First-principles data

Compound, Symmetry, System, Theory, Remark, Result
SrPdBr6, R-3, -1% uniaxial strain along [1-100], HSE06, -, lattice constant c 18.91 Å; density 4.498 g/cm³; mean distance to the nearest neighbour 2.554 Å; shortest distance from Br to its first shell of neighbours 2.470 Å; longest distance from Br to its first shell of neighbours 2.472 Å
CaSrSTe, R3m, -, HSE06, -, formation energy -2.06 eV/atom
Cu3As, Pm-3m, -, HSE06, doubtful: the cell is unstable against strain in DFT, elastic constant C11 136.2 GPa; elastic constant C12 7.17 GPa; elastic constant C44 -1.79 GPa
Pt2NiSi2, P3m1, -, GAM, -, density of states within about 0.2 eV of the Fermi level 0.671 states/eV per atom
MnFe4Pt2Ni, Pm, -, r²SCAN, -, density of states within about 0.4 eV of the Fermi level 0.623 states/eV per atom; spin polarisation near the Fermi level -52.89 %; largest spin moment on one atom 3.842 μB; energy relative to the Pmmm order 3.368 meV/atom
Si3CGe2, P-4m2, -, PBEsol+D3(BJ), -, density of states within about 0.4 eV of the Fermi level 0.104 states/eV per atom
La2CdS4, Fd-3m, -, SevenNet-0 (machine-learned potential), -, volume 29.5 Å³/atom
CuCrO4, Cmcm, +1.6% uniaxial strain along [100], PBEsol, -, "spin polarisation near the Fermi level -49.92 %; largest spin moment on one atom 0.572 μB; energy relative to the unstrained cell 1.267 meV/atom; uniaxial stress, positive in tension 2.261 GPa"
Ti2Si2O7, C2/m, "+2.25% uniaxial strain along [010], other dimensions held", LDA, -, density of states within about 0.4 eV of the Fermi level 0.564 states/eV per atom; spin polarisation near the Fermi level 51.51 %; largest spin moment on one atom 0.715 μB
WMo2Se6, P-6m2, -, r²SCAN+D3(BJ), -, hole mass (harmonic mean over directions) 1.056 m_e
SrCrO2, P4/mmm, on the lattice of SrCuO2, LDA, -, magnetic moment 0.67 μB/atom
Pb3P2Se6, P-3, "+2% uniaxial strain along [1-100], other dimensions held", r²SCAN, -, "hole mass (harmonic mean over directions) 0.321 m_e; energy relative to the unstrained cell 1.735 meV/atom; uniaxial stress, positive in tension 1.014 GPa"
Ru2PtGa3, P4/mmm, -, SevenNet-0 (machine-learned potential), -, shear modulus (Hill average) 32.40 GPa; Young's modulus (Hill average) 91.60 GPa; elastic constant C11 218.5 GPa; elastic constant C12 154.9 GPa; elastic constant C13 158.5 GPa; elastic constant C33 210.2 GPa
Sr2ScNbO6, I4/m, -, r²SCAN, -, formation energy -3.47 eV/atom
ScHf5N4, C2/m, -, r²SCAN, -, lattice constant a 13.60 Å; lattice constant b 3.223 Å; lattice constant c 6.495 Å; density 11.96 g/cm³; mean distance to the nearest neighbour 2.209 Å; β of the conventional cell 104.3 °
SrGaSiH, P3m1, -, evGW0@r²SCAN, -, theoretical band gap 1.08 eV